Computed values

r²SCAN run on Au2CuAl (P4/mmm) finished: real dielectric function ε1(633 nm) = -8.2, ε″(633 nm) = 11
r2SCAN+rVV10 run on C10H12Cl4MnN2 (P-1) finished: distance between the nearest nitrogen and hydrogen atoms = 1.03 Å, distance between the nearest hydrogen and carbon atoms = 1.08 Å, distance between the nearest manganese and chlorine atoms = 2.34 Å
r²SCAN run on NiPtZn (Cm) finished: Ni 3d orbital occupancy per atom = 8.9, centroid of the occupied Ni 3d PDOS (EF = 0) = -1.72 eV, Pt 5d orbital occupancy per atom = 9.2, centroid of the occupied Pt 5d PDOS (EF = 0) = -3.45 eV, Zn 3d orbital occupancy per atom = 10, centroid of the occupied Zn 3d PDOS (EF = 0) = -7.27 eV
r²SCAN run on Ti2Pd2Au2InAl (P-4m2) finished: free-carrier plasma frequency = 3.79 eV, RMS Fermi velocity = 4.16 ×10⁵ m/s, ρλ = 15.3 ×10⁻¹⁶ Ω m², minimum plasma frequency = 3.30 eV, ωp,max = 4.01 eV, ρ × λ (best axis) = 14.0 ×10⁻¹⁶ Ω m²